Computed values

Calculations on CdRh$_2$In (Fm$\bar{3}$m, no. 225) with DFT-HSE06 yield an atomic volume of 16.2 Å³ per atom.
Calculations on V$_2$Al (Cmcm, no. 63) (+1% biaxial strain in the (010) plane) with DFT-PBEsol yield a density of electronic states g(E) within roughly 0.2 eV on either side of the Fermi level of 0.921 states/eV per atom, an E$_{strain}$ of 1.509 meV atom⁻¹ and a mean in-plane normal stress in the tension-positive convention of 1.686 GPa.
Calculations on MgHg3SeTe3 (R3m) (on the lattice of CdHg3SeTe3) with DFT-r2SCAN yield a mean nearest-neighbour (NN) spacing of 2.738 Å and a ⟨d⟩ from the Mg site to its 4 NNs of 2.764 Å.
With DFT-PBEsol, we obtain for CaHOF (R3m) (+1.6% biaxial strain in the (0001) plane, other dimensions held) (remark: without LO-TO splitting) a maximum zone-center phonon frequency (no LO-TO splitting) of 3454 cm-1.
With OFR2, we obtain for Fe2Al3 (P-3m1) a density of electronic states g(E) within roughly 0.4 eV on either side of the Fermi level of 0.635 states/eV per atom and a maximum spin magnetic moment on a single atom of 1.921 Bohr magnetons.
With DFT-PBEsol, we obtain for Ba$_3$Mg$_2$Cu$_2$P$_4$ (P$\bar{3}$m1, no. 164) (on the lattice of Ba3Mg2Cu2As4) a lowest q = 0 optical phonon frequency ν$_{opt}$ (minus sign if imaginary) of 47.13 cm-1.
Calculations on ZrTi$_2$CuN (P4/mmm, no. 123) with vdW-DF3-opt2 yield an atomic volume of 14.5 Å³ per atom.
Calculations on ordered Sn$_{0.2}$Ge$_{0.8}$ (R3m, no. 160) (-0.8% uniaxial strain along [0001]) with PET-OMat-S (machine-learned potential) (remark: without LO-TO splitting) yield a maximum zone-center phonon frequency (no LO-TO splitting) of 268 cm-1.
With AM05, we obtain for CuTlO$_2$ (R$\bar{3}$m, no. 166) a density of electronic states g(E) within roughly 0.2 eV on either side of the Fermi level of 0.689 states/eV per atom and a mean Fermi speed of 1.494 10⁵ m/s.
With SevenNet-l3i5 (machine-learned potential), we obtain for NaAuZn2Sn (I4mm) a lowest q = 0 optical phonon frequency ν$_{opt}$ (minus sign if imaginary) of 36.40 cm-1.
Calculations on Ca$_2$HfVSb$_4$ (P2/m, no. 10) (on the lattice of Ca2HfZrSb4) with DFT-HSE06 yield a calculated band-gap energy of 0.00 eV.
With DFT-r2SCAN, we obtain for CuAl (Pmmm, no. 47) (on the lattice of PtAl) a density of electronic states g(E) within roughly 0.2 eV on either side of the Fermi level of 0.346 states/eV per atom.
Calculations on MgTe (Fm$\bar{3}$m, no. 225) (+1.5% biaxial strain in the (111) plane) with M06-SX yield a calculated band-gap energy of 1.13 eV. In the lab, unstrained MgTe (phase not stated) shows a band gap of 3.5 eV (approximate).
With r2SCAN+D3(BJ)-ATM, we obtain for MgSc$_2$GeO$_6$ (R3, no. 146) a CBM effective mass of 0.97 m_e.
With PET-OMAD-S (machine-learned potential), we obtain for In2BP3 (I-4m2) (+3% uniaxial strain along [001]) an atomic volume of 20.2 Å³ per atom.
Calculations on BaSnS$_2$ (P2$_1$/m, no. 11) with DFT-r2SCAN yield a bulk modulus K of 35 GPa.
With PET-MAD-S 1.6 (machine-learned potential), we obtain for Sr$_4$Te$_3$ (R$\bar{3}$m, no. 166) (+2% uniaxial strain along [11-20]) (remark: without LO-TO splitting) a maximum zone-center phonon frequency (no LO-TO splitting) of 163 cm-1.
With PBEsol0, we obtain for Cd$_2$HgZn$_3$Te$_6$ (P3m1, no. 156) a calculated direct band gap of 1.792 eV.
With DFT-r2SCAN, we obtain for Sc$_3$GeS$_2$ (P$\bar{3}$m1, no. 164) a length of lattice vector a of 3.761 Å, a cell length c of 9.260 Å, a density ρ of 3.975 g/cm3 and a mean nearest-neighbour (NN) spacing of 2.648 Å.
Calculations on CuPt-ordered In$_{0.5}$Al$_{0.5}$P (-3% biaxial strain in the (0001) plane) with DFT (LDA) yield a calculated band-gap energy of 0.88 eV. In the lab, In0.5Al0.5P (alloy, F-43m) shows a smallest direct gap of 2.61 eV (film, 6e+17 carriers per cm³, p-type cladding layer in laser structure, photoreflectance).
With r2SCAN+D3(BJ), we obtain for CaCO$_3$ (C2/m, no. 12) a heat of formation of -2.43 eV per atom. Experiment gives CaCO3 (phase not stated) a formation enthalpy of -1207.1 kJ/mol (298 K, polymorph not named, listed separately from calcite).
With DFT-PBEsol, we obtain for Be$_2$Si$_2$Bi$_3$Sb (C2, no. 5) a bulk modulus K of 54 GPa.
Calculations on TaSb$_2$N$_3$ (P4/mmm, no. 123) with RPA@r2SCAN (remark: doubtful: it includes the strain energy of another functional's geometry) yield a heat of formation of 0.74 eV per atom.
Calculations on LaCuS$_2$ (P3m1, no. 156) (+0.75% shear strain between [0001] and [1-100]) with DFT-PBEsol yield an E$_{strain}$ of 0.081 meV atom⁻¹ and a shearing stress of 0.160 GPa.